Computed values

DFT (PBEsol) run on MgPd6Ga8, (10-11)-oriented film, about 12 Å thick, orientation given in the ordered crystal's axes, with indium in place of the outermost gallium finished: density of states within about 0.2 eV of the Fermi level = 0.307 states/eV per atom
OFR2 run on Zr2PtNiGe4 [Pm, no. 6], antimony atom occupying a germanium lattice site (next to 2 Ni and 1 Pt), sublattice concentration 1/16 finished: density of states within about 0.4 eV of the Fermi level = 0.510 states/eV per atom
SCAN+rVV10 run on silicon(IV) selenide [P-4m2, no. 115] finished: calculated smallest direct gap = 1.353 eV
DFT-LDA run on Mg2ScGe [P4/mmm], neutral Mg-on-Ge antisite, 32-atom cell finished: density of states within about 0.4 eV of the Fermi level = 0.401 states/eV per atom
hybrid DFT (HSE06) run on ScPdCuSn (110) [F-43m, no. 216], 4.5 Å thick layer (remark: doubtful: it includes the strain energy of another functional's geometry) finished: surface energy = 1.27 J/m²
DFT (PBEsol) run on SrRuCoO6 [P312, no. 149] finished: largest spin moment on one atom = 0.614 μB
PET-OMat-S (machine-learned potential) run on Pd3CuGa2 (101) [P4/mmm, no. 123], 11.7 Å thick layer finished: surface energy = 1.32 J/m²
hybrid DFT (HSE06) run on HoCuS2 (100) [Pnma, no. 62], 6.7 Å thick layer (remark: not the ground state) finished: ionization potential = 6.03 eV
DFT (r2SCAN) run on BeCdO2 (110) [I-42d, no. 122], 4.9 Å thick layer finished: electron affinity = 3.63 eV
hybrid DFT (HSE06) run on YSc2Cu, (110)-oriented film, film thickness ~8 Å, plane indexed on the ordered lattice finished: calculated band gap = 0.00 eV
DFT (r2SCAN) run on magnesium telluride [F-43m, no. 216], silicon atom occupying a tellurium lattice site, sublattice concentration 1/16 (remark: doubtful) finished: largest spin moment on one atom = 0.759 μB
DFT (r2SCAN) run on Ca2CrSbO6 [P21/c] (remark: doubtful) finished: hole mass (harmonic mean over directions) = 2.415 m_e